Within r2SCAN, ZrNiRhGa intermetallic (#119) is found to have a ratio of absorption cross-section to particle volume for a small sphere suspended in water at wavelengths of 400 to 700 nm of 11 μm²/μm³ and a ratio of absorption cross-section to particle volume for a small sphere suspended in water at wavelengths of 700 to 1350 nm of 3.7 μm²/μm³.
Sc6Pt5Ag (Immm) was studied in r2SCAN, where its ratio of absorption cross-section to particle volume for a small sphere suspended in water at wavelengths of 400 to 700 nm equals 31 μm²/μm³ and its ratio of absorption cross-section to particle volume for a small sphere suspended in water at wavelengths of 700 to 1350 nm equals 5.4 μm²/μm³.
Within r2SCAN, hafnium zirconium germanide (HfZrGe) (#139) is found to have a ratio of absorption cross-section to particle volume for a small sphere suspended in water at wavelengths of 400 to 700 nm of 16 μm²/μm³ and a ratio of absorption cross-section to particle volume for a small sphere suspended in water at wavelengths of 700 to 1350 nm of 5.6 μm²/μm³.
Ba3In2Al3 intermetallic (#194) was studied in r2SCAN, where its ratio of absorption cross-section to particle volume for a small sphere suspended in water at wavelengths of 400 to 700 nm equals 15 μm²/μm³ and its ratio of absorption cross-section to particle volume for a small sphere suspended in water at wavelengths of 700 to 1350 nm equals 5.5 μm²/μm³.
Within r2SCAN, Hf3Mo2Zn intermetallic (#65) is found to have a ratio of absorption cross-section to particle volume for a small sphere suspended in water at wavelengths of 400 to 700 nm of 13 μm²/μm³ and a ratio of absorption cross-section to particle volume for a small sphere suspended in water at wavelengths of 700 to 1350 nm of 5.3 μm²/μm³.
HfTiCuAu intermetallic (#99) was studied in r2SCAN, where its ratio of absorption cross-section to particle volume for a small sphere suspended in water at wavelengths of 400 to 700 nm equals 12 μm²/μm³ and its ratio of absorption cross-section to particle volume for a small sphere suspended in water at wavelengths of 700 to 1350 nm equals 4.1 μm²/μm³.
scandium nickel iridium boride (ScNiIr2B) (#123) was studied in r2SCAN, where its ratio of absorption cross-section to particle volume for a small sphere suspended in water at wavelengths of 400 to 700 nm equals 11 μm²/μm³ and its ratio of absorption cross-section to particle volume for a small sphere suspended in water at wavelengths of 700 to 1350 nm equals 3.6 μm²/μm³.
TiTa5Mo6 intermetallic (#71) was studied in r2SCAN, where its ratio of absorption cross-section to particle volume for a small sphere suspended in water at wavelengths of 400 to 700 nm equals 14 μm²/μm³ and its ratio of absorption cross-section to particle volume for a small sphere suspended in water at wavelengths of 700 to 1350 nm equals 4.1 μm²/μm³.
Within r2SCAN, ScRh3Ga2 intermetallic (#65) is found to have a ratio of absorption cross-section to particle volume for a small sphere suspended in water at wavelengths of 400 to 700 nm of 13 μm²/μm³ and a ratio of absorption cross-section to particle volume for a small sphere suspended in water at wavelengths of 700 to 1350 nm of 5.7 μm²/μm³.
Ti3Mn3GeSi2 (P-62m) was studied in r2SCAN, where its ratio of absorption cross-section to particle volume for a small sphere suspended in water at wavelengths of 400 to 700 nm equals 14 μm²/μm³ and its ratio of absorption cross-section to particle volume for a small sphere suspended in water at wavelengths of 700 to 1350 nm equals 4.4 μm²/μm³.
scandium silicide (ScSi2) (#12) was studied in r2SCAN, where its ratio of absorption cross-section to particle volume for a small sphere suspended in water at wavelengths of 400 to 700 nm equals 14 μm²/μm³ and its ratio of absorption cross-section to particle volume for a small sphere suspended in water at wavelengths of 700 to 1350 nm equals 4.7 μm²/μm³.
Within r2SCAN, YFe4B2 (Cmmm) is found to have a ratio of absorption cross-section to particle volume for a small sphere suspended in water at wavelengths of 400 to 700 nm of 16 μm²/μm³ and a ratio of absorption cross-section to particle volume for a small sphere suspended in water at wavelengths of 700 to 1350 nm of 4.5 μm²/μm³.
Within r2SCAN, CaZnGa intermetallic (#187) is found to have a ratio of absorption cross-section to particle volume for a small sphere suspended in water at wavelengths of 400 to 700 nm of 28 μm²/μm³ and a ratio of absorption cross-section to particle volume for a small sphere suspended in water at wavelengths of 700 to 1350 nm of 3.5 μm²/μm³.
Mg2Zn2In (P4/mbm) was studied in r2SCAN, where its ratio of absorption cross-section to particle volume for a small sphere suspended in water at wavelengths of 400 to 700 nm equals 10 μm²/μm³ and its ratio of absorption cross-section to particle volume for a small sphere suspended in water at wavelengths of 700 to 1350 nm equals 1.1 μm²/μm³.
Within r2SCAN, La4YAg intermetallic (#123) is found to have a ratio of absorption cross-section to particle volume for a small sphere suspended in water at wavelengths of 400 to 700 nm of 19 μm²/μm³ and a ratio of absorption cross-section to particle volume for a small sphere suspended in water at wavelengths of 700 to 1350 nm of 4.4 μm²/μm³.
ScVRh4Ga2 intermetallic (#123) was studied in r2SCAN, where its ratio of absorption cross-section to particle volume for a small sphere suspended in water at wavelengths of 400 to 700 nm equals 12 μm²/μm³ and its ratio of absorption cross-section to particle volume for a small sphere suspended in water at wavelengths of 700 to 1350 nm equals 5.0 μm²/μm³.
hafnium palladium arsenide (HfPdAs) (#139) was studied in r2SCAN, where its ratio of absorption cross-section to particle volume for a small sphere suspended in water at wavelengths of 400 to 700 nm equals 14 μm²/μm³ and its ratio of absorption cross-section to particle volume for a small sphere suspended in water at wavelengths of 700 to 1350 nm equals 5.7 μm²/μm³.
Within r2SCAN, YZrRu2 intermetallic (#123) is found to have a ratio of absorption cross-section to particle volume for a small sphere suspended in water at wavelengths of 400 to 700 nm of 13 μm²/μm³ and a ratio of absorption cross-section to particle volume for a small sphere suspended in water at wavelengths of 700 to 1350 nm of 6.5 μm²/μm³.
Within r2SCAN, SrInAl intermetallic (#62) is found to have a ratio of absorption cross-section to particle volume for a small sphere suspended in water at wavelengths of 400 to 700 nm of 11 μm²/μm³ and a ratio of absorption cross-section to particle volume for a small sphere suspended in water at wavelengths of 700 to 1350 nm of 3.8 μm²/μm³.
Sc3GeTe2 (#15) was studied in r2SCAN, where its ratio of absorption cross-section to particle volume for a small sphere suspended in water at wavelengths of 400 to 700 nm equals 14 μm²/μm³ and its ratio of absorption cross-section to particle volume for a small sphere suspended in water at wavelengths of 700 to 1350 nm equals 5.9 μm²/μm³.
MgZn4Al intermetallic (#71) was studied in r2SCAN, where its ratio of absorption cross-section to particle volume for a small sphere suspended in water at wavelengths of 400 to 700 nm equals 5.0 μm²/μm³ and its ratio of absorption cross-section to particle volume for a small sphere suspended in water at wavelengths of 700 to 1350 nm equals 1.9 μm²/μm³.
La3Ni4Ga7 intermetallic (#12) was studied in r2SCAN, where its ratio of absorption cross-section to particle volume for a small sphere suspended in water at wavelengths of 400 to 700 nm equals 16 μm²/μm³ and its ratio of absorption cross-section to particle volume for a small sphere suspended in water at wavelengths of 700 to 1350 nm equals 4.6 μm²/μm³.
strontium lanthanum iron oxide (Sr3LaFe4O12) (#229) was studied in r2SCAN+U, where its ratio of absorption cross-section to particle volume for a small sphere suspended in water at wavelengths of 400 to 700 nm equals 11 μm²/μm³ and its ratio of absorption cross-section to particle volume for a small sphere suspended in water at wavelengths of 700 to 1350 nm equals 20 μm²/μm³.
Within r2SCAN, Ni4CuGa3 intermetallic (#123) is found to have a ratio of absorption cross-section to particle volume for a small sphere suspended in water at wavelengths of 400 to 700 nm of 23 μm²/μm³ and a ratio of absorption cross-section to particle volume for a small sphere suspended in water at wavelengths of 700 to 1350 nm of 6.6 μm²/μm³.